Simulation summary

formula	symmetry	case	method	isotropic ¹⁷O hyperfine coupling a [MHz]	axial ¹⁷O hyperfine coupling b (A∥ = a + 2b) [MHz]	quadrupole coupling eQVzz/h of ¹⁷O [MHz]	field-gradient asymmetry η	net spin on the atom (in its Voronoi cell) [electrons]	net p spin on the atom (in its PAW sphere) [electrons]
monoclinic hafnium oxide	P2_1/c	H_i–Nb_Hf pair, charge -1, spin 1/2, about C1 symmetry, nucleus: O with 2 Hf at 2.02 to 2.11 Å and 1 Nb at 2.08 Å, 2.08 Å from the atom with the most spin	HSE06	3.86	-3.99	-1.25	0.83	0.039	0.007